formula & system & method & remark & bond length d(Si-N) [angstrom] & min. Si-C bond distance [angstrom] & length of the longest silicon–carbon bond [angstrom] & Δz above the uppermost heavy atom of the adsorbate-free surface [angstrom] \\
\hline
hydroxylated anatase TiO$_2$(001) at a terminal OH coverage of 4.7 nm⁻² & Si atom (in C7H18NSi, which has no bond to the surface; bonded to N and 3 C) of reacted trimethyl(pyrrolidino)silane (turned into C7H18NSi (with H from the slab, with no bond to the surface)), coverage 0.78 per nm² & r2SCAN+rVV10 & the real surface's full reconstruction is left out; other products may be lower & 1.84 & 1.85 & 1.86 & 3.2 \\